the third transition state in the aqueous cleavage of the Ti-N bond of Ti(OH)3-NHTi(OH)3 (a cluster model of the oxidised surface of a nitride of Ti) by H2O2 (keeping its O-O bond), 3 further explicit waters, etchant at 1 mol/L, a path on which the metal first binds the new group; at this point: H transfer by B3LYP-D4/C-PCM → titanium–nitrogen separation along the bond to the leaving group 2.225 Å, abs(ν_imag) 769 cm-1
reactant complex of the gas-phase ligand exchange Ti(N(CH3)2)3Cp + AlCl3 → Ti(N(CH3)2)2CpCl + Al(N(CH3)2)Cl2, singlet by ωB97X-D3(BJ) → d(Ti–N) for the bond broken by the reaction 2.15 Å, Mayer bond order of the reaction's scissile Ti–N bond 0.54, d(Al–Cl) for the bond broken by the reaction 2.13 Å, Mayer bond order of the reaction's scissile Al–Cl bond 1.04, titanium–chlorine distance for the bond that the reaction forms 3.94 Å, Mayer bond order for the titanium–chlorine bond established in the course of the reaction 0.06